* B4P2AsSb [R3m, No. 160], (11-20) surface plane, d_slab = 8.4 Å: DFT-LDA (remark: doubtful: it includes the strain energy of another functional's geometry) γ_surf 1.60 J/m2
* ZrCd3 [Pm-3m], (111) surface, 7.5 Å film: HSE03 (remark: doubtful: it includes the strain energy of another functional's geometry) γ_surf 1.18 J/m2
* RuCuAl2 [Fm-3m], (110) surface, 10.5 Å film: vdW-DF-C09 (remark: doubtful: it includes the strain energy of another functional's geometry) γ_surf 1.91 J/m2
* CuPtZr4 [I422, No. 97], (100) surface plane, d_slab = 13.3 Å: EAM (force field) γ_surf 1.77 J/m2
* Zn3Zr [P63/mmc, No. 194], (0001) surface plane, d_slab = 8.6 Å: DFT (PBEsol) γ_surf 1.62 J/m2
* RbCsH2Cl4 [I422, No. 97], (100) surface plane, d_slab = 7.2 Å: DFT-LDA (remark: doubtful: it includes the strain energy of another functional's geometry) γ_surf 0.16 J/m2
* zirconium dodecaboride [Fm-3m, No. 225], (001) surface plane, d_slab = 3.7 Å: sX-LDA (remark: doubtful: it includes the strain energy of another functional's geometry) γ_surf 4.18 J/m2
* MoW2Ge3Si3 [I4mm, No. 107], (110) surface plane, d_slab = 9.2 Å: PET-OMAD-S (machine-learned potential) γ_surf 1.90 J/m2